Simulation summary

When the point defect Ga_B⁰ in Cu2GaBSe4 [I-4, tetragonal] (32 atoms per supercell, pure elements as reference) is calculated with LDA, the defect formation energy is -0.90 eV.
When a neutral In vacancy (next to 9 Ta) in Ta6In5 [P63/mmc] (44-atom cell, Ta-rich) is calculated with r2SCAN (remark: doubtful: it includes the strain energy of another functional's geometry), the defect formation energy is 3.92 eV.
When the point defect V_Ge⁰ (4-fold site) in Ge5SiN8 [F-43m, cubic] (28 atoms per supercell, pure elements as reference) is calculated with PBE, the defect formation energy is 7.81 eV.
We ran optB88-vdW on the point defect V_In⁰ (12-fold site) in AuIn4 [I4/mmm, tetragonal] (25-atom supercell, In-rich conditions) (remark: doubtful: it includes the strain energy of another functional's geometry) and found that its defect formation energy is 0.05 eV.
We ran PBE on the point defect V_O⁰ (site 2 of 6) in Pb3ZrTi2O9 [P4mm, tetragonal] (30 atoms per supercell, pure elements as reference) (remark: doubtful: it includes the strain energy of another functional's geometry) and found that its defect formation energy is 4.97 eV.
We ran r2SCAN on the point defect V_S⁰ (site 3 of 5) in Zr2Sn2S7Se [Cm, monoclinic] (24 atoms per supercell, pure elements as reference) and found that its defect formation energy is 1.52 eV.
When the point defect S_i⁰ in scandium oxysulfide [P6_3/mmc, hexagonal] (30 atoms per supercell, pure elements as reference) is calculated with optB88-vdW (remark: doubtful: it includes the strain energy of another functional's geometry), the defect formation energy is 3.97 eV.
We ran PBE on the point defect V_Si⁰ (site 6 of 9) in Si9C [R3m, rhombohedral] (40-atom supercell, C-rich conditions) (remark: doubtful: it includes the strain energy of another functional's geometry) and found that its defect formation energy is 2.87 eV.
We ran r2SCAN on a neutral Li-on-Ag antisite in Li4AgCuBi2 [R3m] (32-atom cell, from the pure elements) and found that its defect formation energy is -0.88 eV.
When the point defect H_i⁰ in Ga2CS [R3m, rhombohedral] (28 atoms per supercell, pure elements as reference) is calculated with PBEsol, the defect formation energy is 0.67 eV.
We ran PBEsol on a neutral Al-on-Ga antisite in GaAlNAs [P3m1] (36-atom cell, from the pure elements) and found that its defect formation energy is -0.64 eV.
We ran PBE on the point defect V_O⁰ in scheelite zirconium germanate (24 atoms per supercell, pure elements as reference) (remark: doubtful: it includes the strain energy of another functional's geometry) and found that its defect formation energy is 3.56 eV.
When the point defect V_Sb⁰ (site 2 of 6) in In3GaAl2Sb6 [Cm, monoclinic] (36 atoms per supercell, pure elements as reference) is calculated with RPBE (remark: doubtful: it includes the strain energy of another functional's geometry), the defect formation energy is 1.76 eV.
We ran PET-OMat-S (machine-learned potential) on the point defect V_Pb⁰ in PbGeC2 [P-4m2, tetragonal] (32 atoms per supercell, pure elements as reference) and found that its defect formation energy is 3.73 eV.
When the point defect Pd_Ni⁰ in L12 Ni3Pd [Pm-3m, cubic] (32-atom supercell, Pd-rich conditions) is calculated with PET-OMat-S (machine-learned potential), the defect formation energy is 0.15 eV.
When the point defect V_Mg⁰ (site 2 of 2) in Mg3Zn2O5 [C2/m, monoclinic] (30 atoms per supercell, pure elements as reference) is calculated with SevenNet-0 (machine-learned potential), the defect formation energy is 6.88 eV.
We ran rev-vdW-DF2 on the point defect V_Te⁰ (site 3 of 4) in WMoTe4 [P-3m1, trigonal] (36 atoms per supercell, pure elements as reference) and found that its defect formation energy is 2.79 eV.
When the point defect V_Sn⁰ (site 1 of 3) in tin carbide [P6_3mc, hexagonal] (36-atom supercell, Sn-rich conditions) is calculated with PBE, the defect formation energy is 5.99 eV.
We ran PBEsol+D3 on a neutral Zn vacancy in Na2ZnS2 [Ibam] (30-atom cell, from the pure elements) (remark: doubtful: it includes the strain energy of another functional's geometry) and found that its defect formation energy is 3.82 eV.
When a neutral Bi vacancy in Laves phase CsBi2 [Fd-3m] (24-atom cell, Cs-rich) is calculated with WC (remark: doubtful: it includes the strain energy of another functional's geometry), the defect formation energy is 0.30 eV.
When a neutral P-on-As antisite (next to 4 In) in In5AlP4As2 [P3m1] (36-atom cell, from the pure elements) is calculated with PBEsol (remark: doubtful), the defect formation energy is -0.10 eV.
When the point defect O_i⁰ in marcasite-type ruthenium diarsenide (24-atom supercell, Ru-rich conditions) is calculated with SevenNet-0 (machine-learned potential), the defect formation energy is 0.52 eV.
We ran r2SCAN on a neutral O interstitial in Au [Fm-3m] (27-atom cell, from the pure elements) (remark: doubtful: it includes the strain energy of another functional's geometry) and found that its defect formation energy is 0.98 eV.
When the point defect V_O⁰ (site 22 of 24) in La4Ti5Te3O24 [P1, triclinic] (36 atoms per supercell, pure elements as reference) is calculated with PBE, the defect formation energy is 2.01 eV.
When the point defect H_i⁰ in BaSrBiCl [P4/mmm, tetragonal] (32 atoms per supercell, pure elements as reference) is calculated with PBEsol (remark: doubtful), the defect formation energy is -0.05 eV.
When a neutral N vacancy (next to 3 Mo and 3 W) in WMo3N4 [P-3m1] (32-atom cell, from the pure elements) is calculated with SevenNet-0 (machine-learned potential), the defect formation energy is 1.23 eV.
We ran PBEsol on the point defect In_i⁰ in InAlO3 [P6_3/mmc, hexagonal] (30 atoms per supercell, pure elements as reference) and found that its defect formation energy is 6.66 eV.
We ran WC on a neutral O vacancy (next to 2 Al) in ScAlO3 [R32] (40-atom cell, from the pure elements) (remark: doubtful: it includes the strain energy of another functional's geometry) and found that its defect formation energy is 6.92 eV.
We ran LDA on a neutral Li interstitial in diamond cubic Si [Fd-3m] (32-atom cell, from the pure elements) and found that its defect formation energy is 0.08 eV.
When a neutral Bi vacancy (next to 4 Se and 2 Te) in a sheet of BiSbSeTe2 (20-atom cell, from the pure elements) is calculated with PBEsol (remark: doubtful: it includes the strain energy of another functional's geometry), the defect formation energy is 2.97 eV.
We ran PBEsol on the point defect V_Sc⁰ in L12 scandium trialuminide (32-atom supercell, Sc-rich conditions) and found that its defect formation energy is 2.57 eV.
When the point defect V_In⁰ (site 1 of 2) in Y3ScIn4Al4N12 [P3m1, trigonal] (24 atoms per supercell, pure elements as reference) is calculated with PBE (remark: doubtful: it includes the strain energy of another functional's geometry), the defect formation energy is 4.03 eV.